First-principles data

| formula | symmetry | system | lab value | functional | result |
|---|---|---|---|---|---|
| GdCoC | P42/mmc | - | - | r2SCAN | enthalpy of formation -0.3 eV per atom |
| MgIn2Se4 | R-3m | - | - | HSE06+D3 | enthalpy of formation -0.9 eV per atom |
| GdNi₂ | Fd-3m | - | saturation magnetisation 1.696 T (MgCu2 type, 0 K) | r2SCAN | maximum on-site magnetic moment 7.13 Bohr magnetons; saturation magnetisation μ_0M_s 1.80 T; abs((N_↑ − N_↓)/(N_↑ + N_↓)) at E_F 19 %; energy gain of the FM state over the most stable alternative spin configuration 8 meV per magnetic atom |
| NV⁻ center in diamond with 3.55% ¹³C under (−1.5, +1.5, 0)% strain | - | - | - | r²SCAN with core polarisation | isotropic ¹³C hyperfine coupling constant A_iso at C1 152 MHz |
| Cr³⁺-doped K₂NaGaF₆ | - | - | - | Our DFT code and PySCF (periodic CASCI) | ²E_g energy level 1.959 eV; position of the ⁴T_2g absorption band 1.853 eV; hν_em 1.467 eV |
| SbIO₆ | R-3 | - | - | r²SCAN+rVV10 | net magnetization 0.0 μB per atom |
| ZnTe:P (N_P = 10^17 cm⁻³, T_growth = 600 °C, anion share = 0.9) | - | - | - | VASP (PBEsol) | base-10 logarithm of the hole concentration per cm³ 18.27; acceptor ionization energy 0.0447 eV; dopant chemical potential relative to saturation -0.451 eV |
| CuMgO₂ | C2/m | - | - | r2SCAN | volume 10 Å3/atom |
| La3CuGaS7 | P63 | - | - | r2SCAN | enthalpy of formation -1.8 eV per atom |
| TlScTe₂ | R-3m | start: r²SCAN | - | G0W0@r²SCAN | smallest direct quasiparticle gap from G0W0 on top of r2SCAN 1.44 eV; G₀W₀/r²SCAN gap difference E_g(direct) − E_g(fundamental) 0.52 eV |
| Na-doped (10^19.9 cm⁻³) SnSe alloyed with 35% SnS and grown at 700 °C with an anion share of 1 | - | - | - | HSE (33% exact exchange) defect energies in mass action | base-10 logarithm of the hole concentration per cm³ 20.01; common logarithm of the solubility per cubic centimeter 20.14; dopant chemical potential relative to saturation -0.0842 eV |
| Au₃PS₄ | Pmn2₁ | - | - | PBE | D_calc 5.71 g/cm^3; formation energy with respect to competing phases 123 meV/atom; crystal binding energy relative to isolated atoms 3.13 eV per atom |
| HgAl2Te4 | I-42m | - | HgAl2Te4 (phase not stated): density 5.81 g/cm³ (structure assignment uncertain) | HSE06+D3 | calculated lowest direct bandgap 2.05 eV; D_calc 6.00 g/cm^3; formation energy with respect to competing phases 9 meV/atom |
| YNiSiH | P4/nmm | - | - | r2SCAN | volume 14 Å3/atom |
| InOF | Fddd | - | - | r²SCAN+rVV10 | enthalpy of formation -2.4 eV per atom |
| TbRhP | P-6m2 | - | - | r2SCAN | D_calc 8.72 g/cm^3; formation energy with respect to competing phases 47 meV/atom; N(E_F) 0.53 per eV per atom |